Computed values

formula; symmetry; system; theory; total magnetic moment per atom [Bohr magnetons per atom]
VAu4; I4/m; (110) surface, 9.0 Å film; GGA-PBEsol; 0.5